According to r2SCAN+rVV10, Na-for-In substitution in a freestanding monolayer of InSe (remark: the same atoms are lower as another defect; a lower bound, as the guest's own compounds aren't counted; not checked against measurements) has a formation energy when neutral (In-rich, with Na from bcc Na) of 0.96 eV and a formation energy when neutral (Se-rich, with Na from bcc Na) of -0.24 eV.
At the r2SCAN+rVV10 level, Mo-site Ge in free-standing 2H-MoSe2 single layer (remark: not checked against measurements) shows a formation energy when neutral (from diamond-structure Ge and bcc Mo) of 4.50 eV.
According to r2SCAN+rVV10, W-site Y in free-standing 2H-WS2 single layer (remark: a lower bound, as the guest's own compounds aren't counted; not checked against measurements) has a formation energy when neutral (W-rich, with Y from hcp Y) of 0.68 eV and a formation energy when neutral (S-rich, with Y from hcp Y) of -1.87 eV.
At the r2SCAN+rVV10 level, Ge on Mo's site in free-standing monolayer 2H-MoTe2 (remark: a lower bound, as the guest's own compounds aren't counted; not checked against measurements) shows a formation energy when neutral (Mo-rich, with Ge from diamond-structure Ge) of 3.19 eV and a formation energy when neutral (Te-rich, with Ge from diamond-structure Ge) of 2.53 eV.
At the r2SCAN+rVV10 level, Si adatom on a freestanding 2H-MoS2 monolayer (remark: not checked against measurements) shows a formation energy when neutral (from diamond-structure Si) of 3.28 eV.
According to HSE06 hybrid DFT, Se-site Co in free-standing 2H-WSe2 single layer (remark: a hybrid suits the metal reservoir poorly; not checked against measurements) has a formation energy when neutral (from hcp Co and solid Se) of 3.41 eV.
At the r2SCAN+rVV10 level, substitutional Cl on the N site (Cl_N) in freestanding monolayer h-BN (remark: depends on the cell's size; not checked against measurements) shows a formation energy when neutral (from Cl2 gas and N2 gas) of 4.60 eV.